DFT results

Formula; Space group; System; Method; Computed Eg^dir [eV]
BiP4Sb3Se4; P1; -; B3PW91; 1.629
O12Se3W; C2; uniaxially strained by +2% along [001]; r²SCAN; 0.300
O2SSeTe2; Pm; +2% isotropic strain within the (001) plane; TASK; 2.174
C18H8N4O2; C2/m; external pressure of 2 GPa; HSE06+D3; 2.699